Computed values

| formula | theory | remark | result |
|---|---|---|---|
| P-4m2 InGaSb2(001) [zincblende (100)] on I4/mmm Sr2TiO4(001) | r²SCAN+rVV10 with HSE06 band edges | - | valence offset (film less substrate) 3.44 eV; conduction offset (film less substrate) -0.01 eV |
| P6_3/mmc gallium selenide (0001)/F-43m boron phosphide (111)B | r²SCAN+rVV10 with HSE06 band edges | - | valence offset (film less substrate) -0.11 eV; conduction offset (film less substrate) -0.26 eV |
| F-43m indium phosphide (100)/F-43m copper(I) bromide (100), fit 2 | r²SCAN+rVV10 with dielectric-dependent hybrid r²SCAN band edges | not checked against measurements | valence offset (film less substrate) -0.09 eV |
| Pnma tin monosulfide (100)/P-4m2 AlInAs2 (100) [zincblende (110)] | r²SCAN+rVV10 with HSE06 band edges | this method missed its lab check | valence offset (film less substrate) -0.18 eV; conduction offset (film less substrate) -0.45 eV |
| R-3m Ca2AsI (0001)/C2/c CaGa4O7 (20-1) | r²SCAN+rVV10 with HSE06 band edges | this method missed its lab check | valence offset (film less substrate) 1.13 eV; conduction offset (film less substrate) -1.25 eV |
| Pnma SrY2O4(100) on R-3 CrGeTe3(0001) | r²SCAN+rVV10 with HSE06 band edges | - | valence offset (film less substrate) -0.50 eV; conduction offset (film less substrate) 4.25 eV |
| P-4m2 InGaAs2 (100) [zincblende (110)]/C2/m bismuth diselenide (100) | r²SCAN+rVV10 with HSE06 band edges | - | valence offset (film less substrate) 0.06 eV; conduction offset (film less substrate) -0.09 eV |
| I-42d cadmium tin arsenide (100)/F-43m indium arsenide (100), fit 3 | HSE06 | not checked against measurements | valence offset (film less substrate) 0.05 eV; conduction offset (film less substrate) -0.04 eV |
| P-4m2 AlInAs2 (001) [zincblende (100)]/I-42d cadmium germanium arsenide (100), fit 4 | r²SCAN+rVV10 | not checked against measurements | valence offset (film less substrate) -0.23 eV |
| I-42d zinc tin arsenide (100)/F-43m indium arsenide (100), fit 3 | r²SCAN+rVV10 with HSE06 band edges | not checked against measurements | valence offset (film less substrate) 0.12 eV |
| Pm-3m SrZrO3(100) on P212121 As2O5(100) | r²SCAN+rVV10 with HSE06 band edges | - | valence offset (film less substrate) 0.62 eV; conduction offset (film less substrate) 1.68 eV |
| I-42d magnesium silicon arsenide (001)/F-43m indium phosphide (100), fit 2 | HSE06 | not checked against measurements | valence offset (film less substrate) 0.09 eV |
| I-42d silver indium selenide (101)/I-42d zinc tin arsenide (101), fit 2 | HSE06 | this method missed its lab check | valence offset (film less substrate) -0.29 eV; conduction offset (film less substrate) -0.06 eV |
| P-4m2 Si3Ge (112) [diamond structure (110)]/Pbca zinc monoarsenide (010) | r²SCAN+rVV10 with HSE06 band edges | - | valence offset (film less substrate) 0.14 eV; conduction offset (film less substrate) 0.06 eV |
| Fd-3m carbon (100)/R-3m thallium(I) oxide (0001) | r²SCAN+rVV10 with HSE06 band edges | - | valence offset (film less substrate) -0.11 eV; conduction offset (film less substrate) 4.28 eV |
| F-43m copper(I) chloride (110)/Fd-3m silicon (110), fit 2 | HSE06 | this method missed its lab check | valence offset (film less substrate) 0.42 eV |
| I-42d magnesium silicon arsenide (001)/P-4m2 AlInAs2 (001) [zincblende (100)], fit 2 | r²SCAN+rVV10 | not checked against measurements | valence offset (film less substrate) -0.17 eV; conduction offset (film less substrate) 0.14 eV |
| I-42d MgGeP2(101) on I-42d MgGeAs2(101), fit 2 | r²SCAN+rVV10 with HSE06 band edges | this method missed its lab check | valence offset (film less substrate) -0.59 eV; conduction offset (film less substrate) -0.02 eV |
| I-42d CdSnAs2(100) on I-42d MgGeAs2(001) | r²SCAN+rVV10 | not checked against measurements | valence offset (film less substrate) 0.18 eV |
| R-3m bismuth telluride (0001)/R-3 zinc metatitanate (0001) | r²SCAN+rVV10 with HSE06 band edges | - | valence offset (film less substrate) 1.47 eV; conduction offset (film less substrate) -3.18 eV |
| Pbcn bismuth vanadate (010)/I-43d bismuth orthosilicate (100) | r²SCAN+rVV10 with HSE06 band edges | this method missed its lab check | valence offset (film less substrate) -0.03 eV; conduction offset (film less substrate) -1.34 eV |
| F-43m CuI(100) on I-42d ZnSnAs2(100), fit 3 | r²SCAN+rVV10 | not checked against measurements | valence offset (film less substrate) 0.50 eV; conduction offset (film less substrate) 1.76 eV |
| R3m barium titanate (11-20)/Pmc2_1 InGaN2 (100) [wurtzite (11-20)] | r²SCAN+rVV10 with HSE06 band edges | - | valence offset (film less substrate) -1.92 eV; conduction offset (film less substrate) 0.15 eV |
| R-3c lanthanum aluminate (01-12)/Cmce Ta3I7 (001) | r²SCAN+rVV10 with HSE06 band edges | - | valence offset (film less substrate) -0.23 eV; conduction offset (film less substrate) 3.81 eV |